| crystal | space group | case | theory | remark | result |
|---|---|---|---|---|---|
| Rh | Fm-3m | randomly placed Ir atoms on Rh sites, 5.8 per 100 lattice sites | r2SCAN on PBEsol geometries | - | Fermi-level DOS per atom 1.1 states/(eV atom) |
| rutile TiO2 | - | defect pair of H at an interstitial site and a Mg-on-Ti substitution, charge -1, C1 symmetry, atom: the defect's H, with 1 O and 1 Ti as neighbours | DFT-r2SCAN | the perfect host has unstable modes in r2SCAN | ∠O–H–Ti 63 degrees; H···O distance to the nearest acceptor that the O–H bond points toward 2.09 Å; donor–acceptor distance d(O···O) for the closest acceptor faced by O–H 3.06 Å; O–H···O bond angle for the closest acceptor that O–H points towards 170 degrees |
| a C dangling bond (backed by three C) near the interface of SiO2 on diamond(111) | - | 0.7 Å into the diamond from interface 1, total charge 0, reaction: C• + H2O → C-OH + H | HISS | one path at one site in one model; not checked against measurements | forward barrier height 3.48 eV; backward barrier 1.04 eV; reaction energy ΔE_r (E_FS − E_IS) 2.44 eV |
| ordered ZnSe0.25S0.75 | P-43m, no. 215 | B at an interstitial site, ordered alloy | DFT-r2SCAN | - | shortest B–S bond length, q = +3 1.84 Å; shortest B–S bond length, q = +1 1.66 Å; shortest B–S bond length, q = 0 1.73 Å; shortest B–S bond length, q = -1 1.80 Å |
| c-BN | - | B on the N site, charge 0, spin 1, about Cs symmetry, nucleus: N with 4 B at 1.54 to 1.58 Å, 2.57 Å from the atom with the most spin, mean of 2 alike | r2SCAN on HSE06 geometries | the ground state is unsure; in a test radical the isotropic part was over 25% off the all-electron value | isotropic part of the nitrogen-14 hyperfine tensor 5.33 MHz; ¹⁴N anisotropic hyperfine constant b (A∥ = a + 2b) 1.58 MHz |
| near-interface V_As in a pseudomorphic In0.5Al0.5As/In0.5Ga0.5As(001) heterostructure | - | 9.5 Å deep in In0.5Ga0.5As from interface 2, site coordinated by 2 Ga and 2 In | DFT-r2SCAN | one site in one model; one charge is only metastable; the same calculation in HSE06 missed its lab check | E(+3/+1) − E_V, with E_V of In0.5Ga0.5As -0.52 eV; E(+1/0) − E_V, with E_V of In0.5Ga0.5As 0.51 eV |
| pristine p(2×2)-reconstructed Ge(100) with buckled dimers | - | C atom (bonded to 3 H and N; one of 6 alike) of intact adsorbed HfCp(NMe2)3, surface concentration Γ = 0.78 nm⁻² | HSE06 ΔSCF on r2SCAN+rVV10 geometries | its lab check passed, but had no case like this; partly dissociated, with a bond stretched by over 18% | binding energy E_b of the carbon 1s level with respect to the vacuum level of the surface without adsorbates (calibrated to one measured line) 290.53 eV |
| β-Si3N4(0001) with 6.0 NH2 and 6.0 NH per nm² | - | etch step (*N)SiF3 + HF(g) + iPrOH(g) → *NH + CH3(CH(CH3)(OH))(g) + SiF4(g) (HF breaking the last Si-N back bond, with iPrOH as the proton's relay; once the site has reacted with 2 HF), 1.50 nm² cell | r2SCAN+rVV10 | - | new nitrogen–hydrogen bond length in the product 1.01 Å |
| amorphous multicomponent oxide with In, Ga and Zn cations in a mole ratio of 1:1:4 | - | O atom (bonded to 1 Ga and 3 Zn; 2.83 Å from the defect) at an O vacancy holding one H (charge -1; as H on metal; the missing O was bonded to 1 Ga and 2 Zn; nearest metals Ga at 1.6 Å, Zn at 1.7 Å, Zn at 2.3 Å, Zn at 3.1 Å and Zn at 3.2 Å) | HSE06 on r2SCAN geometries | such values missed their lab check; a learned potential made the glass; metals trap two of the electrons, and in HSE06 such forms are almost never as stable as charge +1 | ¹⁷O NMR quadrupolar coupling parameter C_Q 2.58 MHz |
| O vacancy near the interface of HfO2 on SiO2 on Si(110) | - | 0.5 Å into the amorphous SiO2 from interface 1, the upper (110) face of Si against SiO2, total charge 0, reaction: Si-Si + HF → Si-F + H-Si | HISS | one path at one site in one model; not checked against measurements | forward barrier height 0.33 eV; backward barrier 2.79 eV; reaction energy ΔE_r (E_FS − E_IS) -2.46 eV |
| bare Ru(0001) | - | gain peak (mostly the C-H stretch of CH3 bonded to N; the 2nd highest in wavenumber of 4 such) in the infrared difference spectrum (after less before, reacting groups only, field normal to the surface, 20 cm-1 line width) of the step Ta(NMe2)5 → Ta(NMe2)4* + NMe2*, 1.0 nm² cell | r2SCAN+rVV10 | such values missed their lab check in r2SCAN+rVV10; the product may have lower forms | harmonic vibrational frequency 3020 1/cm |
| bare (110)-oriented tantalum surface | - | C atom (in C6H18N3Ti; bonded to 3 H and N; C-N 1.47 Å; one of 5 alike) of the adsorbed product of the step Ti(NMe2)4 → Ti(NMe2)3* + NMe2*, surface concentration Γ = 0.81 nm⁻² | r2SCAN ΔSCF on r2SCAN+rVV10 geometries | not checked against measurements; the product may have lower forms | core-level C 1s binding-energy shift (relative to C bonded to 3 H and N in gaseous Ti(NMe2)4, a mean over 8 such atoms, after adding the adsorbate-free surface's work function) -0.29 eV; initial-state part of the C 1s shift (relative to C bonded to 3 H and N in gaseous Ti(NMe2)4, a mean over 8 such atoms, after adding the adsorbate-free surface's work function) 1.94 eV; final-state (screening) part of the C 1s shift (relative to C bonded to 3 H and N in gaseous Ti(NMe2)4, a mean over 8 such atoms, after adding the adsorbate-free surface's work function) -2.23 eV |
| an extra C atom in amorphous Ta4N | - | in one cell, at the most stable site, with nearby atoms Ta 2.16, Ta 2.18, Ta 2.19, Ta 2.22, Ta 2.25, Ta 2.28 Å away, without zero-point energy | DFT-r2SCAN | not checked against measurements; a cell of the glass isn't fully settled; a most stable site has a host atom moved to another place, and a lower one may have been missed; a learned potential made the glass | lowest-energy-site solution energy per atom vs. diamond -1.62 eV |
| adsorbed IrH(CO)4 on Ir(111) with preadsorbed O at 7.8 atoms/nm² | - | slab area 1.03 × 10⁻¹⁴ cm² per cell | optB88-vdW//rev-vdW-DF2 | the same calculation in rev-vdW-DF2 missed its lab check on clean surfaces; the layer rearranges into a higher form than its reference, and a lower one may exist; an adsorbed state may be short-lived | adsorption energy E_ads (negative = bound) -0.99 eV |
| B1 ZrN | - | diffusion of Zr-site Ni via Zr vacancies, path: the lowest for long-range travel | DFT-PBEsol | not checked against measurements | activation energy for migration 2.72 eV |
| Ta(CH3O)5* + NH3* formation from Ta(CH3O)5(NH3)* on the (10-11) plane of ε-TaN with a terminating N layer | - | - | harmonic transition-state theory on optB88-vdW//rev-vdW-DF2 | the same calculation in rev-vdW-DF2 missed its lab check on barriers | log₁₀ of the forward rate constant k_f (s⁻¹) at 200 °C 12.3; log₁₀ of the forward rate constant k_f (s⁻¹) at 300 °C 12.6; log₁₀ of the forward rate constant k_f (s⁻¹) at 400 °C 12.9; log10 of the reverse reaction rate per site in s⁻¹ at unit coverages and 300 °C 0.2 |
| HfSiO4 | I4_1/amd, no. 141 | defect pair of an Y-on-Hf substitution and a B-on-Si substitution, charge -1, spin 1/2, about Cs symmetry, nucleus: O with 1 B at 1.48 Å, 1 Hf at 2.20 Å and 1 Y at 2.44 Å, with the most spin | PBEsol on HSE06 geometries | - | Fermi contact hyperfine coupling a_iso of ¹⁷O -24.7 MHz; A_dip(¹⁷O) (A∥ = A_iso + 2A_dip) -68.1 MHz; local spin population from Voronoi analysis 0.433 electrons |
| RuTi | Pm-3m | K migration by the vacancy mechanism, on Ti's site, paired with a vacancy of Ti | RPBE on r2SCAN geometries | the same calculation in r2SCAN missed its lab check; may not be converged with the cell's size; an upper bound | E_a for diffusion at constant c_v 2.37 eV |
| amorphous multicomponent oxide with In, Ga and Zn cations in a mole ratio of 5:1:3 | - | O atom (bonded to 1 In, 1 Ga and 2 Zn; 3.30 Å from the defect) at an O vacancy with one H 2.5 Å away (charge -1; as H on metal; the missing O was bonded to 2 In, 1 Ga and 1 Zn; the metals nearest to the vacant site are In at 1.8 Å, In at 1.9 Å, In at 2.7 Å, In at 3.3 Å and Ga at 3.6 Å) | HSE06 on r2SCAN geometries | such values missed their lab check; a learned potential made the glass; it may ionize in a larger cell; metals trap two of the electrons, and in HSE06 such forms are almost never as stable as charge +1 | ¹⁷O NMR quadrupolar coupling parameter C_Q 2.40 MHz |
| five-coordinate site of α-AlF3(01-12) | - | reaction Al* + 3 F* + 2 H2O(g) → Al vacancy + AlF(OH)2(g) + 2 HF(g) at a top Al atom (originally bonded to 5 F), periodic surface cell, 1.92 nm² in area | HSE06-D3(BJ)//r2SCAN+rVV10 | r2SCAN+rVV10 missed its lab check on which materials etch | overall reaction energy per atom removed 6.12 eV |
| SiO2/Si(110) interface | - | Si atom (bonded to 2 O at 1.62 Å and 2 Si at 2.32 to 2.35 Å; bonded to the added O; 1.0 Å into the Si from the interface) at interstitial O (charge 0; 0.3 Å into the Si from the interface) in a stack | PBEsol ΔSCF on HSE06 geometries | atoms' shifts narrowly missed their lab check; one small model of the interface; the frozen core made Si's shifts 12% too large in test molecules | Si 2p BE shift vs. the same atom without the defect 0.50 eV; Si 2p core-level shift in the initial-state approximation, with respect to the same atom in the absence of the defect 0.11 eV; final-state term of ΔE_B(Si 2p) relative to the same atom in the defect-free model 0.39 eV |
| monoclinic Ga2O3 | - | defect pair of H at an interstitial site and a C-on-O substitution, 3-fold Ga-coordinated O site, mean distance 1.91 Å, total magnetic moment 1 μB for q = 0 and 0 μB for q = -1 | r2SCAN + one-dimensional multiphonon theory with HSE06 coupling | one charge is never the lowest (negative U); other routes probably dominate; depends on where the coupling is taken; such values missed their lab check badly, and real capture can be far faster | σ_n (direct multiphonon, 300 K, q = 0) 8.8e-19 cm² |
| Ta atom inserted into amorphous Ta4N5 | - | starting positions at the largest voids, after relaxation, mean over sites | PBEsol on r2SCAN geometries | the same calculation in r2SCAN missed its lab check; a learned potential made the glass; the glass settled further at some sites; an estimate, as the glass settled further at some sites; single hops understate the barrier to diffusion | E_sol at the saddle point of the easiest hop, referenced to bulk Ta 1.15 eV |
| parallel bilayer of CdI2-type ZnBr2 sliding from AbC AbC to AbC BcA stacking | - | stacking listed bottom to top, anions in uppercase | rev-vdW-DF2 | not checked against measurements; sensitive to the choice of valence shells | E_bind in the AbC AbC stacking 13.52 meV/Å^2; sliding energy barrier from AbC AbC stacking 12.29 meV per unit cell; area-normalised sliding barrier from the AbC AbC stacking 1.013 meV/Å^2; sliding barrier relative to AbC BcA stacking 9.73 meV per unit cell; maximum lateral shear stress between the layers, starting from AbC AbC stacking 223 MPa |